Simulation summary

the reaction HCOOH* → HCOO* + H* on Ir(111) precovered with 1.2 (EtCp) per nm², 1.61 nm² cell by harmonic transition-state theory on rev-vdW-DF2 (remark: this method missed its lab check on clean surfaces' barriers) → log₁₀ of the forward rate constant k$_f$ (s⁻¹) at 200 °C 12.4, log₁₀ of the forward rate constant k$_f$ (s⁻¹) at 300 °C 12.4, log₁₀ of the forward rate constant k$_f$ (s⁻¹) at 400 °C 12.5, 300 °C reverse rate constant per site at unit coverages, log10(k/s⁻¹) 7.0